Calculated properties

DFT (r2SCAN) predicts that Sn4Hg3CdSe4 in P3m1 has a HgSnSe–CdSnSe mixing energy (P3m1 endmembers as reference) of 6.472 meV/atom.

DFT-LDA gives Sn4HgCd3Se4 in P3m1 (remark: doubtful: it includes the strain energy of another functional's geometry) a HgSnSe–CdSnSe mixing energy (P3m1 endmembers as reference) of 1.031 meV/atom.